First-principles data

Crystal  Space group  Functional  Remark  Result
Na₄Pd₃PaO₈  C2/m, No. 12  hybrid DFT (HSE06)  -  calculated gap of one spin 3.09 eV
C₂₄H₂₂O₁₂P₄Rb₂  P1̄, No. 2  r2SCAN+rVV10  -  mean Bader basin volume (Rb) 25.9 Å³; mean Bader basin volume (H) 4.7 Å³; mean Bader basin volume (C) 11.3 Å³; mean Bader basin volume (P) 3.5 Å³; mean Bader basin volume (O) 17.7 Å³
YPt4Cu  F-43m  DFT (r2SCAN)  -  mean Bader basin volume (Y) 13.9 Å³; mean Bader basin volume (Pt) 18.8 Å³; mean Bader basin volume (Cu) 14.6 Å³
ordered W₀.₇₅Mo₀.₂₅  I4/mmm, No. 139  DFT (r2SCAN)  metallic, and in good metals electrons carry most of the heat  electronic thermal conductivity by Wiedemann Franz at 300 K 130 W/(m K); bulk over shear modulus 2.04; longitudinal sound speed 5.48 km/s; transverse sound speed 2.98 km/s; mean sound speed 3.33 km/s; Debye temperature 394 K; minimum lattice thermal conductivity 1.0 W/(m K)
MgCoSi  P4/nmm, No. 129  DFT (r2SCAN)  -  width of hyperbolic range 0.00 eV; mean interband ε2 from 800 to 2500 nm 22
Ba₂ZnFeO₆  Fm3̄m, No. 225  r2SCAN+U  -  interband ε2 (3 eV) 7.0; interband ε2 (5 eV) 2.3
NbPd₃Al₂  P4/mmm, No. 123  DFT (r2SCAN)  -  interband ε2 (3 eV) 9.5; interband ε2 (5 eV) 9.2
C₂H₉GaN₂  Cc, No. 9  r2SCAN+rVV10  -  electrons per atom (filled shells, Ga 4p) 1.5; band centre from the valence band top (filled shells, Ga 4p) -2.75 eV; electrons per atom (filled shells, C 2p) 3.1; band centre from the valence band top (filled shells, C 2p) -5.63 eV
GaC₃NH₁₂  R3m, No. 160  r2SCAN + SOC  -  r2SCAN gap with the coupling 6.05 eV
Cs2KEuCl6  Fm-3m  r2SCAN+rVV10 shifted to the HSE06 gap  -  refractive index at long wavelengths 1.60; electronic permittivity 2.57; refractive index at 589 nm 1.64; Abbe number 15; onset of direct absorption at 1 per μm 2.80 eV; calculated onset above band gap 0.05 eV
CaMnAl9  P63/mmc  DFT (r2SCAN)  -  mean Bader basin volume (Ca) 15.1 Å³; mean Bader basin volume (Mn) 30.9 Å³; mean Bader basin volume (Al) 16.7 Å³
Ca6In5Sn  Cmmm  DFT (r2SCAN)  -  mean Bader basin volume (Ca) 15.5 Å³; mean Bader basin volume (In) 40.3 Å³; mean Bader basin volume (Sn) 44.6 Å³
Sb4Te3  R-3m  r2SCAN+rVV10  -  shear modulus 22.2 GPa; Young's modulus 54.7 GPa; Poisson ratio 0.23; density 6.41 g/cm³; hydrostatic bulk modulus 30.3 GPa; universal anisotropy index 3.0
NaNpF₄  I4₁/amd, No. 141  r2SCAN shifted to the HSE06 gap  -  refractive index at long wavelengths 1.55; electronic permittivity 2.40; refractive index at 589 nm 1.57; birefringence at long wavelengths 0.039; birefringence at 589 nm 0.048; Abbe number 42
ZnInSb2  I-42d  r2SCAN+rVV10  metallic, and in good metals electrons carry most of the heat  bulk over shear modulus 7.58; longitudinal sound speed 3.15 km/s; transverse sound speed 1.06 km/s; mean sound speed 1.20 km/s; Debye temperature 114 K; minimum lattice thermal conductivity 0.30 W/(m K)
WCo  P6₃/mmc, No. 194  DFT (r2SCAN)  -  magnetic moment 0.00 μB per atom
MgCoPt₂  P4/mmm, No. 123  DFT (r2SCAN)  -  mean Bader basin volume (Mg) 5.2 Å³; mean Bader basin volume (Co) 10.0 Å³; mean Bader basin volume (Pt) 21.3 Å³
MgMnRu₂C  P4/mmm, No. 123  DFT (r2SCAN)  -  mean Bader charge (Mg) 1.59 e; mean Bader charge (Mn) 0.65 e; mean Bader charge (Ru) -0.49 e; mean Bader charge (C) -1.26 e
La7Sc  Fm-3m  DFT (r2SCAN)  -  electrons per atom (filled shells, La 5d) 2.4; band centre from the Fermi level (filled shells, La 5d) -0.96 eV; electrons per atom (filled shells, La 4f) 0.1; band centre from the Fermi level (filled shells, La 4f) -0.60 eV; electrons per atom (filled shells, Sc 3d) 1.4; band centre from the Fermi level (filled shells, Sc 3d) -0.78 eV
HfVCu₂Ge₄  P4mm, No. 99  DFT (r2SCAN)  -  field gradient Vzz (Hf) 3.35 ×10²¹ V/m²; field gradient's asymmetry (Hf) 0.00; quadrupole coupling size (Hf) 273 MHz; highest NQR line (Hf) 58.5 MHz; field gradient Vzz (V) -2.45 ×10²¹ V/m²; field gradient's asymmetry (V) 0.00
La₁₂Zn₅In  Immm, No. 71  DFT (r2SCAN)  -  electrons per atom (filled shells, La 5d) 2.4; band centre from the Fermi level (filled shells, La 5d) -1.07 eV; electrons per atom (filled shells, La 4f) 0.1; band centre from the Fermi level (filled shells, La 4f) -0.71 eV; electrons per atom (filled shells, Zn 3d) 9.9; band centre from the Fermi level (filled shells, Zn 3d) -7.18 eV
Ti2MoP2  P4/mbm  DFT (r2SCAN)  -  field gradient Vzz (Ti) 1.53 ×10²¹ V/m²; field gradient's asymmetry (Ti) 0.11; quadrupole coupling size (Ti) 9.16 MHz; highest NQR line (Ti) 1.96 MHz; field gradient Vzz (Mo) -1.40 ×10²¹ V/m²; field gradient's asymmetry (Mo) 0.00
YRuPdGe2  I-4m2  DFT (r2SCAN)  -  plasma frequency 3.90 eV; rms Fermi velocity 4.54 ×10⁵ m/s; resistivity times mean free path 16.9 ×10⁻¹⁶ Ω m²; lowest plasma frequency 3.32 eV; highest plasma frequency 4.85 eV; resistivity times mean free path along best axis 12.1 ×10⁻¹⁶ Ω m²
Cs3NpSe4  Cmmm  r2SCAN+rVV10  -  band centre from the valence band top (filled shells, Se 4p) -1.40 eV